DFT results

cubic diamond (C), Be_C-V_C associate, charge -3, spin 1/2, about Cs symmetry, nucleus: Be with 3 C at 1.78 to 1.82 Å, part of the defect, 2.2 Å from the atom with the most spin; DFT-HSE06; principal ⁹Be hyperfine value (smallest in size): 6.24 MHz; principal ⁹Be hyperfine value (middle in size): 7.24 MHz; principal ⁹Be hyperfine value (largest in size): 8.34 MHz